DFT results

According to r2SCAN+rVV10, a C atom (bonded to H, O and 2 C) of intact adsorbed iPrOH on surface of dried amorphous SiO2, with exposed Si atoms under strain and 1.4 free OH per square nanometre (surface coverage 0.69 nm⁻²) (remark: one small patch, and a learned potential made the glass; the surface is metastable, as it has a lower form; at best metastable, as a reacted form is lower) has a length of the C–H bond of 1.09 Å, a length of the C–O bond of 1.50 Å, a d_C-C of 1.51 Å and a z coordinate relative to the highest non-hydrogen atom of the slab without adsorbate of 0.8 Å.